DFT results

We ran DFT-r2SCAN on Nb₅TaC₃N₃ (No. 156) and found that its formation enthalpy is -0.85 eV per atom.

We ran LAK on Pb₃SSe₂ (No. 15) (remark: doubtful: it includes the strain energy of another functional's geometry) and found that its formation enthalpy is -0.72 eV per atom.

When La₃RhCd₃Sn₂ (No. 189) is calculated with mBEEF (remark: doubtful: it includes the strain energy of another functional's geometry), the formation enthalpy is -0.72 eV per atom.

We ran WC on YPdAu₄ (No. 216) (remark: doubtful: it includes the strain energy of another functional's geometry) and found that its formation enthalpy is -0.47 eV per atom.

When In4AlN3Sb2 (Imm2) is calculated with MS0 (remark: doubtful: it includes the strain energy of another functional's geometry), the formation enthalpy is 0.02 eV per atom.

When Ge₂BiO₃ (No. 12) is calculated with TPSS (remark: doubtful: it includes the strain energy of another functional's geometry), the formation enthalpy is -1.07 eV per atom.

When Ga₂SiO (No. 122) is calculated with BEEF-vdW, the formation enthalpy is -0.54 eV per atom.

We ran DFT-HSE06 on Sc2TlInSe4 (P2/m) (remark: doubtful: it includes the strain energy of another functional's geometry) and found that its formation enthalpy is -1.39 eV per atom.

When Zr₃Si₅C₈ (No. 156) is calculated with MACE-MPA-0 (machine-learned potential), the formation enthalpy is 0.06 eV per atom.

When MnCoAsP₇ (No. 9) is calculated with DFT-PBE, the formation enthalpy is -0.29 eV per atom.

We ran PET-OMat-S (machine-learned potential) on MoReS₄ (No. 164) (remark: doubtful: it includes the strain energy of another functional's geometry) and found that its formation enthalpy is -0.57 eV per atom.

We ran rVV10 on NdOI (No. 129) (remark: doubtful) and found that its formation enthalpy is -2.97 eV per atom.